Formula & Symmetry & System & Functional & Remark & Result \\
\hline
PtCuAl & P-3m1 & (11-20) surface, 8.5 Å film & PBEsol & - & density of states within about 0.2 eV of the Fermi level 0.352 states/eV per atom \\
(001)-oriented BPtV surface & Cmcm & thickness t = 7.3 Å & r²SCAN & - & density of states within about 0.2 eV of the Fermi level 0.699 states/eV per atom \\
Nb2Si2V & P4/mbm & - & PBEsol & - & density of states within about 0.2 eV of the Fermi level 0.769 states/eV per atom; shear modulus (Hill average) 127.7 GPa; Young's modulus (Hill average) 317.3 GPa; elastic constant C11 355.3 GPa; elastic constant C12 131.2 GPa; elastic constant C13 139.7 GPa \\
Sc4AsSe4 & I4/m & (001) surface, 5.4 Å film & r²SCAN & - & density of states within about 0.2 eV of the Fermi level 0.570 states/eV per atom \\
NpCuPO & P4/nmm & (100) surface, 3.7 Å film & PBEsol & - & density of states within about 0.2 eV of the Fermi level 1.650 states/eV per atom; spin polarisation near the Fermi level 79.79 %; largest spin moment on one atom 2.700 μB \\
ordered Hf0.75Zr0.25Fe & P4/mmm & - & WC & doubtful & density of states within about 0.2 eV of the Fermi level 0.474 states/eV per atom \\
Au8Pd2Y & - & (100) slab, thickness: approx. 7 Å, indexing: ordered cell & WC+SOC & doubtful & density of states within about 0.2 eV of the Fermi level 0.440 states/eV per atom \\
Sc3Se & - & (001) film, about 8 Å thick, with Al for the outermost Sc & PBEsol+SOC & - & density of states within about 0.2 eV of the Fermi level 0.736 states/eV per atom \\